Task: estimate the r²SCAN result for SnBi<sub>2</sub>SrO<sub>6</sub> in R3.
Answer: computed width of the largest electronic gap close to E<sub>F</sub> 3.331 eV and computed energy of the lowest unoccupied state relative to the highest occupied state 3.331 eV

Task: estimate the r²SCAN result for C<sub>N</sub> (site 6 of 6) in TiZr<sub>4</sub>HfN<sub>6</sub> in P4mm (1 in every 24 substituted).
Answer: a 3.207 Å, c-axis lattice parameter 13.61 Å, ⟨d⟩ from the doped site to its 6 NNs 2.244 Å and per-atom volume change ΔV/V<sub>0</sub> 0.332 %